tetragonal MgAl₂SiN₄ [#121]
functional: r²SCAN+rVV10
total magnetic moment per atom: 0.00 Bohr magnetons per atom

triclinic K₂BaNi₃O₆ [#2]
functional: r²SCAN+U
total magnetic moment per atom: 0.00 Bohr magnetons per atom